amorphous-phase Ta₆₀Al₁₅C₂₅ (melt-quenched) was studied in GGA-PBEsol (remark: a learned potential made the glass), where its representative Al-to-nearest-Al distance equals 2.66 Å, its typical Al-to-nearest-C distance equals 2.77 Å, its typical Al-to-nearest-Ta distance equals 2.67 Å, its representative C-to-nearest-C distance equals 3.01 Å, its typical C-to-nearest-Ta distance equals 2.11 Å and its representative Ta-to-nearest-Ta distance equals 2.80 Å.